Calculated properties

According to r2SCAN, Ba$_2$WO$_5$ (barium tungsten oxide) [P4mm, tetragonal] has an optical dielectric constant of 3.62, a lowest Γ-point optical vibrational wavenumber of 57 cm-1, a highest Γ-point phonon frequency including LO–TO splitting of 858 cm-1 and a mean wavenumber of the polar vibrational modes of 125 cm-1.
According to r2SCAN, K2Li3Sb [P-3m1] has a total magnetic moment per atom of 0.07 Bohr magnetons per atom.
At the HSE06 level, Cs$_2$Te$_3$ (cesium telluride) [Cmc2$_1$, orthorhombic] shows a calculated smallest direct gap of 1.26 eV.
At the r2SCAN+rVV10 level, Na$_5$MgSnSb (sodium magnesium tin antimonide) [P$\bar{6}$m2, hexagonal] shows a crystal density of 2.83 g/cc, a decomposition energy (negative if stable) of 10 meV/atom and a cohesive energy per atom of 2.13 eV atom⁻¹.